scandium at the coincidence-lattice interface of copper (111) with the aluminum-terminated (0001) face of α-phase Al2O3, preferred site, area per solute 0.72 nm², surface cell ratio 13:4, relative rotation 13.9°, residual Al2O3 strain -4.2% / -4.2%; r2SCAN (remark: an idealized interface, with no sites tried inside the Al2O3); distance between the scandium solute and its closest oxygen neighbor 2.00 angstrom; distance between the scandium solute and its closest copper neighbor 2.41 angstrom; net Bader charge of the Sc solute 1.83 e; Voronoi volume of the Sc solute 12.6 Å^3